Computed values

Within HSE06 hybrid DFT, rhombohedral MgCd₅S₆ (R3, No. 146) is found to have a calculated band gap of 2.54 eV.